CuHg₂GaS₄ (space group #82), v_Ga center; r2SCAN with HSE06 band edges (remark: further charges may be stable); number of unpaired electrons in the +3 charge state 0.00; number of unpaired electrons in the +2 charge state 1; number of unpaired electrons in the +1 charge state 0.00; number of unpaired electrons in the 0 charge state 1; number of unpaired electrons in the -1 charge state 0.00; number of unpaired electrons in the -3 charge state 0.00
calcium chromate (CaCrO₄) (space group #141), Li_Ca center; r2SCAN with HSE06 band edges (remark: further charges may be stable); number of unpaired electrons in the 0 charge state 1; number of unpaired electrons in the -1 charge state 0.00
NdMoO4Br (space group P-1), Nb on Mo's site, site 2i at 0.27 0.59 0.63; r2SCAN with HSE06 band edges (remark: further charges may be stable); number of unpaired electrons in the 0 charge state 1; number of unpaired electrons in the -1 charge state 0.00
lithium triniobate (LiNb₃O₈) (space group #63), Nb_Li center; r2SCAN with HSE06 band edges (remark: further charges may be stable); number of unpaired electrons in the +4 charge state 0.00; number of unpaired electrons in the +3 charge state 1
YCuTe₂ (space group #156), Yᵢ center; r2SCAN+rVV10 with HSE06 band edges (remark: further charges may be stable); number of unpaired electrons in the +3 charge state 0.00; number of unpaired electrons in the +2 charge state 1; number of unpaired electrons in the +1 charge state 0.00
PZT 25/75 (Pb₄ZrTi₃O₁₂) (space group #107), v_Zr center; r2SCAN with HSE06 band edges (remark: further charges may be stable); number of unpaired electrons in the 0 charge state 2; number of unpaired electrons in the -4 charge state 0.00
HfZrO4 (space group P21), O vacancy, site 2a at 0.43 0.14 0.37; r2SCAN with HSE06 band edges (remark: further charges may be stable); number of unpaired electrons in the +2 charge state 0.00; number of unpaired electrons in the +1 charge state 1; number of unpaired electrons in the 0 charge state 0.00; number of unpaired electrons in the -1 charge state 1; number of unpaired electrons in the -2 charge state 0.00
palladium sulfate (PdSO₄) (space group #15), Liᵢ center; r2SCAN with HSE06 band edges (remark: further charges may be stable); number of unpaired electrons in the +1 charge state 0.00; number of unpaired electrons in the 0 charge state 1
Ag₃NbSe₂S₂ (space group #35), N_Se center; r2SCAN+rVV10 with HSE06 band edges (remark: further charges may be stable); number of unpaired electrons in the 0 charge state 1; number of unpaired electrons in the -1 charge state 0.00
indium phosphide (InP), Sr_In center; r2SCAN+rVV10 with HSE06 band edges; number of unpaired electrons in the +1 charge state 0.00; number of unpaired electrons in the 0 charge state 1; number of unpaired electrons in the -1 charge state 0.00
AlSnSbO₆ (space group #163), Sb_Sn center; r2SCAN with HSE06 band edges (remark: further charges may be stable); number of unpaired electrons in the +1 charge state 0.00; number of unpaired electrons in the 0 charge state 1
Mg5CdS6 (space group C2/m), N on S's site, site 8j at 0.24 0.17 0.25; r2SCAN with HSE06 band edges; number of unpaired electrons in the +1 charge state 0.00; number of unpaired electrons in the 0 charge state 1; number of unpaired electrons in the -1 charge state 0.00
BaCaMgAsP (space group #36), v_P center; r2SCAN+rVV10 with HSE06 band edges (remark: further charges may be stable); number of unpaired electrons in the +2 charge state 1; number of unpaired electrons in the +1 charge state 0.00
CaCu₂O₄ (space group #88), N_O center; r2SCAN with HSE06 band edges; number of unpaired electrons in the +1 charge state 0.00; number of unpaired electrons in the 0 charge state 1
GeSiS₃ (space group #14), Ga_Ge center; r2SCAN+rVV10 with HSE06 band edges; number of unpaired electrons in the +1 charge state 0.00; number of unpaired electrons in the 0 charge state 1; number of unpaired electrons in the -1 charge state 0.00
LiCaYBr₆ (space group #163), v_Br center; r2SCAN+rVV10 with HSE06 band edges; number of unpaired electrons in the +1 charge state 0.00; number of unpaired electrons in the 0 charge state 1; number of unpaired electrons in the -1 charge state 0.00